DFT results

GaAl2P3 [C2221]
functional: evGW0@r²SCAN
calculated energy gap: 2.25 eV

SnGe2C [R3m], under 4 GPa
functional: HSEsol
calculated energy gap: 0.00 eV

Pb2HfTiO6 [R3], using the Pb2HfZrO6 cell parameters
functional: LAK
calculated energy gap: 2.78 eV

CdLa3O [Pm-3m], uniaxially strained by -1% along [110]
functional: HSE12s
calculated energy gap: 0.00 eV

AgBiW2O8 [I-4]
functional: WC
calculated energy gap: 2.19 eV

Ca3Cd2Cu2As4 [P-3m1], -2.25% (11-20) biaxial strain
functional: DFT-r2SCAN
calculated energy gap: 0.35 eV

Sc3Se2S [Immm]
functional: DFT (LDA)
calculated energy gap: 0.00 eV

B4N2PAs [P3m1], under 12 GPa
functional: HISS
remark: doubtful
calculated energy gap: 0.27 eV

SrTe3 [P4/mbm]
functional: DFT-r2SCAN
remark: doubtful: the cell's symmetry or starting geometry may have kept it from a lower structure
calculated energy gap: 0.87 eV

RhCu2Al2 [Cm]
functional: DFT-PBEsol
calculated energy gap: 0.00 eV

TaNb4CN4 [P3m1]
functional: TPSS
calculated energy gap: 0.00 eV

K4SiCN4 [C2/m]
functional: PBEsol+D3(BJ)
calculated energy gap: 1.22 eV

GaAl3N3P [Cm]
functional: r²SCAN+SOC
remark: doubtful: the gap is so narrow that the bands may be crossed or inverted
calculated energy gap: 0.09 eV

VPd2Ag [P4/mmm]
functional: DFT-PBEsol
calculated energy gap: 0.00 eV

LiNbO3-type MgSiO3, under 3 GPa
functional: revTPSS
calculated energy gap: 5.70 eV
measured: MgSiO3 (enstatite, Pbca) at ambient pressure: band gap = 8.8 eV (300 K, normal-incidence specular reflectance)

BaCu2O2 [I41/amd]
functional: B3LYP
calculated energy gap: 3.16 eV

Sc2NiAs [Amm2], -1% (001) biaxial strain
functional: SCAN+rVV10
calculated energy gap: 0.00 eV

TiCrMo [Imma]
functional: MS-B86bl
calculated energy gap: 0.00 eV

BaSrGa2Si2 [Pmm2]
functional: WC
calculated energy gap: 0.00 eV

SrAu6F8 [R-3]
functional: DFT-HSE06
calculated energy gap: 0.82 eV

TiNbAl6 [C2/m]
functional: LAK
calculated energy gap: 0.00 eV

SrAuO2 [C2/m]
functional: DFT-HSE06
calculated energy gap: 2.81 eV

RbTlPdF3Br [Pm], -2% (001) biaxial strain
functional: evGW0@r²SCAN
calculated energy gap: 4.53 eV

Sr3SSe2 [P-3m1], +1% strain along the [1-100] axis, no transverse cell relaxation
functional: WC
calculated energy gap: 2.15 eV

Ca4AlGa3O10 [Fmm2]
functional: r²SCAN+rVV10
calculated energy gap: 3.39 eV

GeSiO4 [I41md], +1% uniaxial strain along [110]
functional: DFT-HSE06
calculated energy gap: 5.26 eV

pyrochlore La2Hf2O7 [Fd-3m]
functional: SCAN+rVV10
calculated energy gap: 4.83 eV
measured: La2Hf2O7 (pyrochlore, Fd-3m): optical gap = 5.55 eV (film, indirect, annealed at 950 C, transmittance Tauc plot)

LiAgAl2S4 [I-42m]
functional: HISS
calculated energy gap: 4.04 eV

CdHg3STe3 [Amm2], +1.6% equibiaxial strain in (001), other strain components zero
functional: GAM
calculated energy gap: 0.00 eV

LuCoPO [P4/nmm]
functional: DFT-HSE06
calculated energy gap: 0.00 eV

PbGeO4 [I-4m2], using the SnGeO4 cell parameters
functional: DFT-PBEsol
calculated energy gap: 0.36 eV

NiAu3 [P4/mmm], -4.5% (001) biaxial strain
functional: rev-vdW-DF2
calculated energy gap: 0.00 eV